Zn3S2Se (space group P3m1), (11-20) surface, 7.7 Å film by PBE+D3(BJ) → electron affinity χ 3.56 eV
HfZr2CN2(010) (space group Immm, no. 71), t_film = 4.6 Å by WC (remark: doubtful: it includes the strain energy of another functional's geometry) → E_surf 1.93 J/m2
K2GeAs2 (space group Ibam, no. 72), neutral As vacancy (VAs), relative to the pure elements, supercell of 30 atoms by r2SCAN+D3(BJ) (remark: doubtful: it includes the strain energy of another functional's geometry) → formation enthalpy 1.81 eV
In6Al, (100) film, about 12 Å thick, with Mg for the outermost In by PBEsol (remark: doubtful) → near-Fermi-level density of states (DOS, window half-width ≈ 0.2 eV) 0.413 states/eV per atom